{"compound": "homogeneous gas reaction in which WOF4 and SiH(CH3)3 swap ligands to yield WH(O)F3 and SiF(CH3)3", "method": "ωB97X-D3(BJ)", "bond length r(W–F) (reactant 1, reacting bond) [Å]": 1.85, "MBO(W–F) for the reacting bond in the first reactant": 1.02, "q_Hirshfeld(W) in the first reactant [e]": 1.01, "d(Si–H) of the reacting bond in the second reactant [Å]": 1.49, "MBO of the reacting Si–H bond in reactant 2": 0.94, "Hirshfeld charge of the silicon atom in the second reactant [e]": 0.36}